DFT results

Formula, Symmetry, Method, Magnetization M [μB/atom]
LiCu2Si, "Fm-3m, No. 225", r²SCAN, 0.00